Simulation summary

α-cristobalite SiO2(101) with 4.9 single silanols per nm², etch step (*O)2SiF2 + HF(g) + NH3(g) → (*O)SiF3 + *OH + NH3(g) (HF breaking the Si-O back bond, with NH3 as the proton's relay; once the site has reacted with 1 HF), 1.63 nm² cell by transition-state theory on RPBE//r²SCAN+rVV10 (remark: r2SCAN+rVV10 missed its lab check on barriers; a higher saddle may lie on the way; the products lie above the transition state) -> log10 k_ads→TS (s⁻¹) at 25 °C, adsorbed state as reactant 3.8, log10 k_ads→TS (s⁻¹) at 250 °C, adsorbed state as reactant 7.8, log10 k_ads→TS (s⁻¹) at 600 °C, adsorbed state as reactant 10.0